Simulation summary

When Mn3CoNi2Sb3 in P3m1 is calculated with DFT (r2SCAN), the E$_{form}$ is -0.30 eV per atom. Experimentally, As (yellow) has a formation enthalpy of 15 kJ/mol (298 K). When rhombohedral As is calculated with DFT (PBE), the E$_{form}$ is 0.00 eV per atom. We ran DFT (r2SCAN) on Gd$_{2}$NF$_{2}$ in No. 164 and found that its net magnetic moment μ is 0.00 μB/atom. When LiAlV4O6 in C2 is calculated with r2SCAN+U, the largest atom-resolved magnetic moment is 2.15 Bohr magnetons, the magnetic polarization J is 0.00 T and the energy change from FM to the most stable non-FM ordering is -321 meV per magnetic atom. When LiAuI$_{4}$ in No. 14 is calculated with HSE06+D3, the calculated bandgap is 1.11 eV. When AcNbO$_{4}$ in No. 88 is calculated with DFT (r2SCAN), the ε$_{elec}$ from r2SCAN is 4.06. We ran DD-RSH-CAM on α-eucryptite (LiAlSiO$_{4}$) and found that its calculated DD-RSH-CAM minimum direct gap minus fundamental gap is 0.11 eV. When Ba$_{7}$O$_{4}$I$_{6}$ in No. 12 is calculated with r2SCAN+rVV10, the calculated bandgap is 1.61 eV. When MnZn$_{2}$As$_{2}$ in No. 59 is calculated with hybrid DFT (HSE06), the calculated E$_{g}$ (direct) is 1.17 eV. We ran DFT (r2SCAN) on Ce$_{2}$W$_{9}$O$_{27}$ in No. 148 (remark: the magnetic order is undecided) and found that its largest atom-resolved magnetic moment is 0.90 Bohr magnetons, its magnetic polarization J is 0.04 T, its modulus of the electron spin polarization P(E$_{F}$) is 4 % and its energy change from FM to the most stable non-FM ordering is 2 meV per magnetic atom. When Li$_{2}$LuYO$_{4}$ in No. 7 is calculated with hybrid DFT (HSE06), the net magnetic moment μ is 0.00 μB/atom. When FeSb (P63/mmc) is measured, the formation enthalpy is -10 kJ/mol. When NiAs-type FeSb is calculated with DFT (r2SCAN), the E$_{form}$ is 0.09 eV per atom. When Cs2LiInF6 in R-3m is calculated with DFT (r2SCAN), the net magnetic moment μ is 0.00 μB/atom. When Cd(OH)2 in Pmn21 is calculated with DFT (r2SCAN), the net magnetic moment μ is 0.00 μB/atom. When WMo$_{3}$O$_{8}$ in No. 1 is calculated with DFT (r2SCAN), the E$_{form}$ is -2.08 eV per atom. When MgRu$_{2}$P$_{2}$ in No. 139 is calculated with DFT (r2SCAN), the decomposition energy ΔE$_{d}$ (compound minus competing phases) is -54 meV per atom and the density of states at the Fermi energy is 0.38 per eV per atom. When chalcopyrite BeSiAs2 in I-42d is calculated with r2SCANh, the calculated bandgap is 1.76 eV. When AuHg$_{2}$Te$_{2}$Cl in C2 is calculated with r2SCAN+rVV10, the mass per unit volume is 7.30 g/cm³ and the atomisation energy per atom is 2.19 eV per atom. When YbSbO4 in I41md is calculated with DFT (PBEsol), the Hubbard-I promotion energy of an f electron into empty conduction states is 6.6 eV. When Cs3CuCoO4 in P-1 is calculated with DFT (r2SCAN), the mass per unit volume is 4.58 g/cm³, the decomposition energy ΔE$_{d}$ (compound minus competing phases) is 50 meV per atom and the atomisation energy per atom is 3.74 eV per atom. We ran DFT (PBE) on Cs$_{3}$SnCl in No. 194 and found that its largest atom-resolved magnetic moment is 1.26 Bohr magnetons, its magnetic polarization J is 0.09 T, its modulus of the electron spin polarization P(E$_{F}$) is 100 % and its energy change from FM to the most stable non-FM ordering is 20 meV per magnetic atom. When LuBiO$_{3}$ in No. 62 is calculated with DFT (r2SCAN), the mass per unit volume is 9.96 g/cm³, the decomposition energy ΔE$_{d}$ (compound minus competing phases) is 35 meV per atom and the atomisation energy per atom is 5.56 eV per atom. When Mn$_{2}$Fe$_{2}$Pt$_{4}$B in No. 123 is calculated with DFT (r2SCAN), the net magnetic moment μ is 0.00 μB/atom. When VIrPt$_{2}$ in No. 63 is calculated with DFT (r2SCAN), the incompressibility is 285 GPa.